First-principles data

compound; system; functional; remark; mean cation Bader charge in cation layer 7 (counted from the polarization's positive face) [e]; mean cation Bader charge in cation layer 8 (counted from the polarization's positive face) [e]
freestanding (111)-oriented Hf0.5Zr0.5O2 thin film 8 cation layers thick, cut from the ferroelectric orthorhombic Pca2_1 phase; polar axis c, Hf and Zr in alternate planes, with 4 H2O taken up on each face per 45 Å² cell; r2SCAN+rVV10; not checked against measurements; 2.67; 2.68
freestanding (011)-oriented ZrO2 thin film 8 cation layers thick, cut from the ferroelectric orthorhombic Pca2_1 phase; polar axis c, with 3 H2O taken up on each face per 38 Å² cell; r2SCAN+rVV10; not checked against measurements; 2.68; 2.70